Computed values

r2SCAN gives Pb3Sn2Se5 (space group I4/mmm, no. 139) a ΔHf of -0.57 eV atom⁻¹.
rev-vdW-DF2 gives Cd2SeTe (space group P4/nmm) a ΔHf of -0.36 eV atom⁻¹.
SevenNet-l3i5 (machine-learned potential) gives NaCdF3 (space group R3c, no. 161) (-2% [11-20] uniaxial strain) a mean atomic volume of 15.0 Å³ per atom.
PBEsol predicts that La2MnIr2 (space group C2/m) has a density of states N(E) averaged over approximately EF ± 0.4 eV of 0.779 states/eV per atom and a largest local magnetic moment (spin contribution) of 3.075 μB.
HSE06 predicts that Tl5Br4I (space group C2/m) (-1.5% biaxial strain in the (001) plane) has a calculated smallest valence-to-conduction band gap at the same k-point of 2.791 eV.
PBEsol predicts that AgInSeTe (space group R3m, no. 160) (under biaxial strain of -1.2% in the (0001) plane) has a density of states N(E) averaged over approximately EF ± 0.2 eV of 0.283 states/eV per atom, a mean Fermi speed of 3.494 10⁵ m/s, a ΔE vs. the undeformed cell of 2.359 meV atom⁻¹ and a ⟨σ∥⟩ (tension positive) of -0.936 GPa.
PBEsol predicts that Cs2AlGaC4O12 (space group P-1) (+2% uniaxial strain along [100], other dimensions held) has a median energy of optical transitions of 11.92 eV, a ΔE vs. the undeformed cell of 2.067 meV atom⁻¹ and an axial stress under uniaxial loading (tensile positive) of 2.878 GPa.
PBEsol gives Sr3MnFeO7 (space group I4mm, no. 107) a mean atomic volume of 11.9 Å³ per atom.